According to B3LYP-D4/C-PCM, the aqueous cleavage of the Si-Si bond of SiH3-SiH3 (a cluster model of silicon) by HO2⁻ (keeping its O-O bond) (associative attack at 1 molar etchant, with 3 more water molecules included explicitly) (remark: this method missed its lab check) has a ΔG at 25 °C from the lower to the upper of the two points defining the ωB97M-V barrier of 67.4 kJ mol⁻¹.

At the B3LYP-D4/C-PCM level, the aqueous-phase reaction of HF2⁻ with the hydrogen-terminated Si10 cage that cleaves the SiH-Si bond at a corner representing the (111) surface (associative attack at 1 molar etchant, with 3 more water molecules included explicitly) (remark: this method missed its lab check; a lower path may exist) shows a ΔG at 25 °C from the lower to the upper of the two points defining the ωB97M-V barrier of 140.7 kJ mol⁻¹.